Simulation summary

Te3MoO12 in Pmm2, on the lattice of W3MoO12
functional: DFT (PBEsol)
N(E) within ~0.4 eV of E$_F$: 0.165 states/eV per atom

W$_3$MoTe$_8$ in No. 6
functional: PBE+D3(BJ)
N(E) within ~0.4 eV of E$_F$: 0.310 states/eV per atom

Zr$_2$CN in No. 2
functional: LDA (VWN)
N(E) within ~0.4 eV of E$_F$: 0.266 states/eV per atom

WMo$_2$VSeO$_7$ in No. 8
functional: DFT-LDA
N(E) within ~0.4 eV of E$_F$: 0.181 states/eV per atom

L12 Fe3Al in Pm-3m, spins alternating (111) planes
functional: DFT (PBEsol)
N(E) within ~0.4 eV of E$_F$: 1.187 states/eV per atom
max. atomic spin moment m$_s$: 1.590 Bohr magnetons
total energy with respect to the ferromagnetically initialised solution: 154.5 meV per Fe atom
experimental value: Fe3Al (Fm-3m): ordered moment = 2.14 μB (for Fe, Fe I site)

LiMn$_4$O$_8$ in No. 166, +2% axial strain along [0001] at fixed cross-section
functional: DFT (PBEsol)
remark: doubtful
N(E) within ~0.4 eV of E$_F$: 0.312 states/eV per atom
spin polarisation near the Fermi level: -98.72 %

TlTe in I4/mcm
functional: PW91
remark: doubtful
N(E) within ~0.4 eV of E$_F$: 0.252 states/eV per atom

HfWTi2O8 in Pm, +1% biaxial strain in the (001) plane
functional: vdW-DF-C09
remark: doubtful
N(E) within ~0.4 eV of E$_F$: 0.421 states/eV per atom

HfVO$_4$ in No. 7, (010) in-plane biaxial strain of -1.5%
functional: DFT (PBEsol)
N(E) within ~0.4 eV of E$_F$: 0.347 states/eV per atom
spin polarisation near the Fermi level: 97.17 %
max. atomic spin moment m$_s$: 0.743 Bohr magnetons
strain energy: 4.856 meV/atom
average in-plane normal stress (+ tensile, − compressive): -5.061 GPa

TiFeO4 in C222, +0.75% uniaxial strain along [110]
functional: DFT (PBEsol)
N(E) within ~0.4 eV of E$_F$: 0.410 states/eV per atom
max. atomic spin moment m$_s$: 2.148 Bohr magnetons
strain energy: 0.191 meV/atom
uniaxial stress σ (positive in tension): 1.101 GPa

Co$_4$B$_3$ in No. 15
functional: DFT (PBEsol)
N(E) within ~0.4 eV of E$_F$: 0.924 states/eV per atom
spin polarisation near the Fermi level: -18.92 %
max. atomic spin moment m$_s$: 0.247 Bohr magnetons

CoNi$_3$Si$_8$ in No. 65, (001) in-plane biaxial strain of +0.5%
functional: DFT-LDA
N(E) within ~0.4 eV of E$_F$: 0.202 states/eV per atom